DFT results

orthorhombic RbFe2Te3 (C2221, #20), Mn(Fe) defect, substitution level 1/8 / HSE06 hybrid DFT (remark: doubtful: the cells may differ in a second way, such as a distortion that only some of them made, so their differences needn't come from the stated change) / D(E) averaged from about 0.4 eV below to about 0.4 eV above EF 0.008 states/eV per atom
hexagonal Ti4InSnC2 (P-6m2, #187), Zn(In) defect, substitution level 1/4 / mTASK / D(E) averaged from about 0.4 eV below to about 0.4 eV above EF 0.346 states/eV per atom
orthorhombic Pt4CuAgGa2 (Cmmm, #65) / SG4 / D(E) averaged from about 0.4 eV below to about 0.4 eV above EF 0.266 states/eV per atom
Pt2Pd8Bi (P-1), neutral Pt vacancy, 33-atom cell / HSE06 hybrid DFT / D(E) averaged from about 0.4 eV below to about 0.4 eV above EF 0.836 states/eV per atom
trigonal PtSSe (P3m1, #156) / DFT-LDA / D(E) averaged from about 0.4 eV below to about 0.4 eV above EF 0.177 states/eV per atom
trigonal Al2C (P-3m1, #164), Cd(Al) defect, substitution level 1/18 / vdW-DF3-opt2 / D(E) averaged from about 0.4 eV below to about 0.4 eV above EF 0.186 states/eV per atom
tetragonal HfPd6Al (P4/mmm, #123), Zr(Hf) defect, substitution level 1/4 / HSE06 hybrid DFT / D(E) averaged from about 0.4 eV below to about 0.4 eV above EF 0.234 states/eV per atom
monoclinic Cu2HgSnSeTe3 (Cm, #8), As(Se) defect, substitution level 1/4 / GAM / D(E) averaged from about 0.4 eV below to about 0.4 eV above EF 0.280 states/eV per atom
monoclinic Sc3Sb2Te (C2/m, #12), As(Sb) defect, substitution level 1/10 / DFT (PBEsol) / D(E) averaged from about 0.4 eV below to about 0.4 eV above EF 0.396 states/eV per atom
trigonal ordered Hf0.8Zr0.2Se1.6Te0.4 (P3m1, #156) / HSE06+D3(BJ) / D(E) averaged from about 0.4 eV below to about 0.4 eV above EF 0.119 states/eV per atom
hexagonal Mn3Ga, vanadium atom occupying a Ga lattice site, substitution level 1/6 / DFT-LDA (remark: not the ground state; doubtful) / D(E) averaged from about 0.4 eV below to about 0.4 eV above EF 1.239 states/eV per atom / spin polarisation of the electronic states near the Fermi level -14.70 % / total spin magnetic moment of the cell 53.98 μB / maximum site-projected spin moment 3.108 μB
rhombohedral Ca3La5Se8 (R-3m, #166), V(Ca)^× defect, 32 atoms/cell / mTASK / D(E) averaged from about 0.4 eV below to about 0.4 eV above EF 0.362 states/eV per atom
SrPd2SnAs (P4/nmm), neutral As vacancy, 30-atom cell / DFT-LDA / D(E) averaged from about 0.4 eV below to about 0.4 eV above EF 0.482 states/eV per atom
Ca6IrAg5 (C2/m), Cd substituting for Ag (next to 8 Ca), 1 in 15 / r2SCAN+SOC / D(E) averaged from about 0.4 eV below to about 0.4 eV above EF 0.575 states/eV per atom
cubic ordered Hf0.5Zr0.5Al2 (F-43m, #216) / DFT-LDA / D(E) averaged from about 0.4 eV below to about 0.4 eV above EF 0.383 states/eV per atom
trigonal Nb3V2C2N3 (P3m1, #156), neutral vanadium on the Nb site (site 3 of 3), 40 atoms/cell / HSE06 hybrid DFT / D(E) averaged from about 0.4 eV below to about 0.4 eV above EF 0.405 states/eV per atom